## Mg7InGa5 (Imm2)
r²SCAN results
unscreened plasma energy of free electrons: 5.86 eV
least unscreened plasma energy over polarisations: 4.55 eV
lowest plasmon: 12.43 eV
plasmonic quality −ε1/ε2 at 633 nm: 1.7
sunlight absorbed by an opaque piece: 15 %
daylight through a 10 nm film: 16 %

## Ba₄Pd₂Ag₅ (#10)
r²SCAN results
unscreened plasma energy of free electrons: 3.16 eV
least unscreened plasma energy over polarisations: 2.68 eV
lowest plasmon: 7.23 eV
plasmonic quality −ε1/ε2 at 633 nm: 0.09
sunlight absorbed by an opaque piece: 50 %
daylight through a 10 nm film: 42 %

## Sr₃Cu₉Si₂ (#71)
r²SCAN results
unscreened plasma energy of free electrons: 4.30 eV
least unscreened plasma energy over polarisations: 2.46 eV
lowest plasmon: 11.86 eV
plasmonic quality −ε1/ε2 at 633 nm: 0.47
sunlight absorbed by an opaque piece: 40 %
daylight through a 10 nm film: 37 %

## LaPdAl3 (Pnma)
r²SCAN results
unscreened plasma energy of free electrons: 3.43 eV
least unscreened plasma energy over polarisations: 2.30 eV
lowest plasmon: 13.69 eV
sunlight absorbed by an opaque piece: 43 %
daylight through a 10 nm film: 21 %
width of hyperbolic range: 0.00 eV

## Ca₂Cu₄Si₃P (#99)
r²SCAN results
unscreened plasma energy of free electrons: 4.83 eV
least unscreened plasma energy over polarisations: 4.09 eV
lowest plasmon: 16.17 eV
sunlight absorbed by an opaque piece: 49 %
daylight through a 10 nm film: 37 %
width of hyperbolic range: 0.00 eV

## CaYPdPt (#38)
r²SCAN results
unscreened plasma energy of free electrons: 4.18 eV
least unscreened plasma energy over polarisations: 3.50 eV
lowest plasmon: 10.20 eV
plasmonic quality −ε1/ε2 at 633 nm: 0.09
sunlight absorbed by an opaque piece: 46 %
daylight through a 10 nm film: 31 %

## L10 FeNi
r²SCAN results
unscreened plasma energy of free electrons: 7.31 eV
least unscreened plasma energy over polarisations: 7.15 eV
lowest plasmon: 12.02 eV
plasmonic quality −ε1/ε2 at 633 nm: 0.13
sunlight absorbed by an opaque piece: 35 %
daylight through a 10 nm film: 17 %

## Ca₂Au₃Ge₂ (#12)
r²SCAN results
unscreened plasma energy of free electrons: 3.55 eV
least unscreened plasma energy over polarisations: 2.76 eV
lowest plasmon: 12.59 eV
plasmonic quality −ε1/ε2 at 633 nm: 0.14
sunlight absorbed by an opaque piece: 43 %
daylight through a 10 nm film: 26 %

## Na₃PoS₂ (#72)
r2SCAN+rVV10 results
unscreened plasma energy of free electrons: 1.54 eV
least unscreened plasma energy over polarisations: 0.41 eV
lowest plasmon: 1.34 eV
width of clear window above plasmon: 0.00 eV
sunlight absorbed by an opaque piece: 72 %
daylight through a 10 nm film: 76 %

## LaYCuAg (F-43m)
r²SCAN results
unscreened plasma energy of free electrons: 4.77 eV
lowest plasmon: 4.98 eV
width of clear window above plasmon: 0.00 eV
plasmonic quality −ε1/ε2 at 633 nm: 0.59
sunlight absorbed by an opaque piece: 41 %
daylight through a 10 nm film: 49 %

## NbV₂Ru (#225)
r²SCAN results
unscreened plasma energy of free electrons: 6.11 eV
lowest plasmon: 10.90 eV
plasmonic quality −ε1/ε2 at 633 nm: 0.16
sunlight absorbed by an opaque piece: 30 %
daylight through a 10 nm film: 11 %
mean interband ε2 from 800 to 2500 nm: 69

## Ca2Rh2ZnAl (Ibam)
r²SCAN results
unscreened plasma energy of free electrons: 4.43 eV
least unscreened plasma energy over polarisations: 2.94 eV
lowest plasmon: 11.46 eV
plasmonic quality −ε1/ε2 at 633 nm: 0.48
sunlight absorbed by an opaque piece: 35 %
daylight through a 10 nm film: 32 %

## LaY₂Ni₄In₂ (#12)
r²SCAN results
unscreened plasma energy of free electrons: 3.10 eV
least unscreened plasma energy over polarisations: 2.33 eV
lowest plasmon: 12.53 eV
plasmonic quality −ε1/ε2 at 633 nm: 0.15
sunlight absorbed by an opaque piece: 41 %
daylight through a 10 nm film: 28 %

## LaBiSe (#139)
r2SCAN+rVV10 results
unscreened plasma energy of free electrons: 4.87 eV
least unscreened plasma energy over polarisations: 0.42 eV
lowest plasmon: 13.70 eV
sunlight absorbed by an opaque piece: 47 %
daylight through a 10 nm film: 53 %
width of hyperbolic range: 1.48 eV

## HfZrAs (#62)
r²SCAN results
unscreened plasma energy of free electrons: 2.99 eV
least unscreened plasma energy over polarisations: 2.32 eV
lowest plasmon: 18.77 eV
sunlight absorbed by an opaque piece: 47 %
daylight through a 10 nm film: 26 %
width of hyperbolic range: 0.00 eV

## In₅Al (#8)
r²SCAN results
unscreened plasma energy of free electrons: 8.29 eV
least unscreened plasma energy over polarisations: 7.41 eV
lowest plasmon: 11.48 eV
plasmonic quality −ε1/ε2 at 633 nm: 1.9
sunlight absorbed by an opaque piece: 12 %
daylight through a 10 nm film: 13 %

## Sc₃NiGe₃ (#12)
r²SCAN results
unscreened plasma energy of free electrons: 2.58 eV
least unscreened plasma energy over polarisations: 2.28 eV
lowest plasmon: 16.13 eV
sunlight absorbed by an opaque piece: 50 %
daylight through a 10 nm film: 30 %
width of hyperbolic range: 0.00 eV

## SrNiPt (#194)
r²SCAN results
unscreened plasma energy of free electrons: 2.07 eV
least unscreened plasma energy over polarisations: 2.01 eV
lowest plasmon: 8.48 eV
sunlight absorbed by an opaque piece: 52 %
daylight through a 10 nm film: 27 %
width of hyperbolic range: 0.00 eV

## RhRuTe₄ (#14)
r²SCAN results
unscreened plasma energy of free electrons: 2.66 eV
least unscreened plasma energy over polarisations: 2.31 eV
lowest plasmon: 6.01 eV
sunlight absorbed by an opaque piece: 55 %
daylight through a 10 nm film: 20 %
width of hyperbolic range: 0.00 eV

## TiMo₄ (#166)
r²SCAN results
unscreened plasma energy of free electrons: 5.78 eV
least unscreened plasma energy over polarisations: 4.95 eV
lowest plasmon: 11.14 eV
plasmonic quality −ε1/ε2 at 633 nm: 0.04
sunlight absorbed by an opaque piece: 34 %
daylight through a 10 nm film: 14 %

## Pd₁₅AlSn₄ (#123)
r²SCAN results
unscreened plasma energy of free electrons: 2.79 eV
least unscreened plasma energy over polarisations: 2.38 eV
plasmonic quality −ε1/ε2 at 633 nm: 0.24
sunlight absorbed by an opaque piece: 36 %
daylight through a 10 nm film: 15 %
width of hyperbolic range: 0.00 eV

## Cu₂AgAu₂Zn₂ (#12)
r²SCAN results
unscreened plasma energy of free electrons: 7.62 eV
least unscreened plasma energy over polarisations: 6.71 eV
plasmonic quality −ε1/ε2 at 633 nm: 3.0
sunlight absorbed by an opaque piece: 19 %
daylight through a 10 nm film: 43 %
width of hyperbolic range: 0.00 eV

## Nb2Ru3Ga (P4/mmm)
r²SCAN results
unscreened plasma energy of free electrons: 3.96 eV
least unscreened plasma energy over polarisations: 1.44 eV
lowest plasmon: 16.18 eV
sunlight absorbed by an opaque piece: 43 %
daylight through a 10 nm film: 14 %
width of hyperbolic range: 0.15 eV

## Rh₃P₂ (#115)
r²SCAN results
unscreened plasma energy of free electrons: 3.69 eV
least unscreened plasma energy over polarisations: 3.47 eV
sunlight absorbed by an opaque piece: 49 %
daylight through a 10 nm film: 20 %
mean interband ε2 from 800 to 2500 nm: 26

## Y8GeSb4Se3 (R-3m)
r2SCAN+rVV10 results
unscreened plasma energy of free electrons: 3.48 eV
lowest plasmon: 15.54 eV
sunlight absorbed by an opaque piece: 63 %
daylight through a 10 nm film: 44 %
width of hyperbolic range: 0.00 eV
mean interband ε2 from 800 to 2500 nm: 5.0

## YbCdPb (#189)
r²SCAN results
unscreened plasma energy of free electrons: 1.79 eV
least unscreened plasma energy over polarisations: 1.72 eV
lowest plasmon: 11.41 eV
sunlight absorbed by an opaque piece: 42 %
daylight through a 10 nm film: 15 %
width of hyperbolic range: 0.00 eV

## Y₃Pt₇Ge₂ (#65)
r²SCAN results
unscreened plasma energy of free electrons: 3.45 eV
least unscreened plasma energy over polarisations: 2.80 eV
lowest plasmon: 13.80 eV
plasmonic quality −ε1/ε2 at 633 nm: 0.02
sunlight absorbed by an opaque piece: 44 %
daylight through a 10 nm film: 26 %

## Ba2Zn3In5 (P-4m2)
r²SCAN results
unscreened plasma energy of free electrons: 4.65 eV
least unscreened plasma energy over polarisations: 3.79 eV
lowest plasmon: 10.58 eV
plasmonic quality −ε1/ε2 at 633 nm: 0.26
sunlight absorbed by an opaque piece: 37 %
daylight through a 10 nm film: 22 %

## BaAcAg₄ (#191)
r²SCAN results
unscreened plasma energy of free electrons: 3.97 eV
least unscreened plasma energy over polarisations: 2.41 eV
lowest plasmon: 7.78 eV
plasmonic quality −ε1/ε2 at 633 nm: 0.90
sunlight absorbed by an opaque piece: 35 %
daylight through a 10 nm film: 42 %

## Y2B3C (Pmm2)
r²SCAN results
unscreened plasma energy of free electrons: 4.83 eV
least unscreened plasma energy over polarisations: 4.37 eV
lowest plasmon: 18.58 eV
sunlight absorbed by an opaque piece: 53 %
daylight through a 10 nm film: 39 %
width of hyperbolic range: 0.00 eV

## BaRhGe (#14)
r²SCAN results
unscreened plasma energy of free electrons: 1.72 eV
least unscreened plasma energy over polarisations: 1.11 eV
lowest plasmon: 10.66 eV
sunlight absorbed by an opaque piece: 54 %
daylight through a 10 nm film: 40 %
width of hyperbolic range: 0.00 eV

## ordered Ta₅Se₀.₅S₁.₅ (#99)
r2SCAN+rVV10 results
unscreened plasma energy of free electrons: 3.35 eV
least unscreened plasma energy over polarisations: 2.18 eV
lowest plasmon: 22.25 eV
plasmonic quality −ε1/ε2 at 633 nm: 0.01
sunlight absorbed by an opaque piece: 43 %
daylight through a 10 nm film: 25 %